Calculated properties

WCoTeO6 (P21212, orthorhombic)
functional: hybrid DFT (HSE06)
theoretical band gap of the monolayer: 4.12 eV

ferropseudobrookite (iron dititanate), (100) surface plane, a half-occupied layer of FeTi2O5 termination above FeTi2O5
functional: r2SCAN+U
surface energy per unit area: 0.92 J/m^2

AlHg2AgSe4 (I-42m, tetragonal)
functional: r2SCAN+rVV10
formation energy from the elements: -0.47 eV atom⁻¹

MgCa2Li4Si2N6 (C2/m, monoclinic), Mg vacancy (V_Mg)
functional: hybrid DFT (HSE06)
charge-state transition level (+2/-1) referenced to the VBM: 0.34 eV
charge-state transition level (+2/-1) under the CBM: 4.24 eV
charge-state transition level (-1/-2) referenced to the VBM: 1.27 eV
charge-state transition level (-1/-2) under the CBM: 3.32 eV

Ga10ZnLa2 (I4/mmm, tetragonal), (100) surface plane, Ga10ZnLa2 termination above Ga10ZnLa2
functional: DFT (r2SCAN)
surface energy per unit area: 0.65 J/m^2

Al5Ti2Sc (I4/mmm, tetragonal), neutral Ti vacancy (V_Ti), in the titanium-rich limit
functional: DFT (r2SCAN)
unrelaxed E_form: 2.29 eV

wurtzite gallium(III) nitride, Ge-H pair (Ge_Ga–H_i)
functional: hybrid DFT (HSE06)
remark: shallow levels aren't counted
most positive stable charge state: 2 e
lowest stable q: 0 e

chalcopyrite AlGaAs2 (I-42d, tetragonal), substitutional Si on the Ga site (Si_Ga), under the most favorable growth conditions for the defect
functional: r2SCAN with HSE06 band edges
remark: further charges may be stable
formation energy in the +1 charge state with the Fermi level at the valence band maximum: -0.53 eV
formation energy in the 0 charge state with the Fermi level at the valence band maximum: 1.40 eV
formation energy in the -1 charge state with the Fermi level at the valence band maximum: 3.30 eV

FeSmSi (P4/nmm, tetragonal), (001) surface plane, Sm termination above Si
functional: DFT (r2SCAN)
remark: 4f moments left out
magnetization integrated within the sphere around each topmost Fe atom: 2.28 Bohr magnetons

AlCd2AgSe4 (I-42m, tetragonal), (110) surface plane, AgAlSe2 termination above Se, from the bulk band edges
functional: hybrid DFT (HSE06)
ionisation energy: 6.28 eV

orthorhombic silicon diarsenide (Pbam, orthorhombic), (010) surface plane, As termination above 2 As
functional: r2SCAN+rVV10
surface energy per unit area: 0.17 J/m^2

VTaO5 (P4/n, tetragonal), (100) surface plane, O termination above O and TaVO
functional: DFT (r2SCAN)
surface energy per unit area: 0.85 J/m^2

Ta3N5 (Cmcm), interstitial H, in the growth that favours it most
functional: r2SCAN with HSE06 band edges
formation energy in the +1 charge state with the Fermi level at the valence band maximum: -0.83 eV
formation energy in the 0 charge state with the Fermi level at the valence band maximum: 1.40 eV
formation energy in the -1 charge state with the Fermi level at the valence band maximum: 4.00 eV

TeSe2 (R-3m, rhombohedral), (10-17) surface plane, Se termination above Te, from the bulk band edges
functional: hybrid DFT (HSE06)
ionisation energy: 5.36 eV

AlLaBa2Se5 (Cmc21, orthorhombic), (010) surface plane, LaSe termination above Se
functional: r2SCAN+rVV10
occupied surface-state level above the bulk VBM: 0.45 eV
direction-averaged surface stress (tensile positive): 0.3 N/m

Pr3Rb3P4S16 (P-1, triclinic), antisite Rb on the Pr sublattice (Rb_Pr), Wyckoff 2i, x = 0.26, y = 0.72, z = 0.26, growth conditions giving the defect its lowest formation energy
functional: r2SCAN+rVV10 with HSE06 band edges
defect formation energy at mid-gap: 0.62 eV